1. Ru2O5 (C2/c): DFT-HSE06 CBM effective mass 0.58 m_e